Simulation summary

When MgNi₇Sn₄O₁₆(10-14) surface [R-3m] is calculated with r2SCAN, the surface energy is 1.29 J/m2.

When Mg₁₂Zn₃GeSe₁₆(310) surface [I-43m] is calculated with r2SCAN, the surface energy is 0.73 J/m2.

When Ag₃TaS₄(100) surface [P-43m] is calculated with r2SCAN, the surface energy is 0.33 J/m2.

We ran r²SCAN+rVV10 on the (-111) surface of TeClF5 [P1] and found that its surface energy is 0.10 J/m2.